Computed values

cesium tantalum fluoride (CsTaF₆) (No. 166) by DFT (PBE) → ΔHf -3.30 eV per atom
elpasolite Rb₂NaYF₆ by r2SCAN0 → ΔHf -3.65 eV per atom
niobium antimonide (NbSb₂) (No. 12) by DFT (PBE) → ΔHf -0.27 eV per atom
monoclinic TlGaSe₂ by r2SCAN meta-GGA → ΔHf -0.69 eV per atom
NaBeN (P63/mmc) by DFT (PBE) → ΔHf -0.52 eV per atom
thorium iron boride (ThFe₃B₂) (No. 191) by r2SCAN meta-GGA → ΔHf -0.15 eV per atom
nickel indium hydride (Ni₃InH) (No. 221) by r2SCAN meta-GGA → ΔHf -0.14 eV per atom
lanthanum nickel platinum oxide (La₂NiPtO₆) (No. 148) by r2SCAN+U → ΔHf -2.45 eV per atom
AgInI2 (I4/mcm) by rev-vdW-DF2 → ΔHf -0.34 eV per atom
BaLuO₂Cl (No. 63) by r2SCAN meta-GGA → ΔHf -3.33 eV per atom
titanium selenide (TiSe) (No. 194) by DFT (PBEsol) → ΔHf -1.20 eV per atom [expt.: TiSe (phase not stated): formation enthalpy = -222 kJ/mol (298.15 K, provisional value, uncertainty 42 kJ/mol, phase homogeneity range uncertain, calorimetry)]
palmierite-type Ba₃Nb₂O₈ (No. 166) by r2SCANh → ΔHf -3.17 eV per atom
cesium lithium ruthenium iodide (Cs₂LiRuI₆) (No. 164) by r2SCAN+rVV10 → ΔHf -1.05 eV per atom
Zr-Ti-Fe compound ZrTiFe₄ (No. 216) by r2SCAN meta-GGA → ΔHf -0.21 eV per atom
potassium vanadium molybdenum oxide (KVMoO₆) (No. 62) by r2SCAN meta-GGA → ΔHf -2.35 eV per atom
Y₄BiO₄Cl (No. 12) by r2SCAN+rVV10 → ΔHf -3.21 eV per atom
lead bismuth mercury telluride (PbBi₂HgTe₅) (No. 160) by r2SCAN+rVV10 → ΔHf -0.26 eV per atom
cesium thallium fluoride (CsTlF₃) (No. 225) by DFT (PBE) → ΔHf -2.24 eV per atom
BiSbS₃ (No. 62) by r2SCAN+D3 → ΔHf -0.39 eV per atom
lithium cobalt chloride (LiCoCl₂) (No. 166) by r2SCAN+rVV10 → ΔHf -1.22 eV per atom
LuMnFe2 (R3m) by r2SCAN meta-GGA → ΔHf 0.01 eV per atom
CaSc2TiS6 (C2/m) by r2SCAN+D3 → ΔHf -2.05 eV per atom
Mg-Co-Ni compound Mg₂CoNi₃ (No. 194) by r2SCAN meta-GGA → ΔHf -0.12 eV per atom
manganese iron fluoride (Mn₂FeF₇) (No. 12) by r2SCAN+U → ΔHf -2.78 eV per atom